Calculated properties

- ScInSe2 (R-3m): r²SCAN ΔE_f -1.36 eV atom⁻¹
- Ca2Pt3O8 (R-3m): r2SCAN+rVV10 ΔE_f -1.57 eV atom⁻¹
- YbFeB4 (Cmmm): r²SCAN ΔE_f -0.54 eV atom⁻¹
- O3-NaCoO2 (R-3m): r²SCAN ΔE_f -1.58 eV atom⁻¹
- Ce2Mg15Ni2 (Cmmm): r²SCAN ΔE_f -0.06 eV atom⁻¹
- BaMnAsH (P4/nmm): r²SCAN ΔE_f -0.90 eV atom⁻¹
- monoclinic NO2: r2SCAN+D4 ΔE_f -0.21 eV atom⁻¹
- Li3Pd (Fm-3m): GGA-PBE ΔE_f -0.31 eV atom⁻¹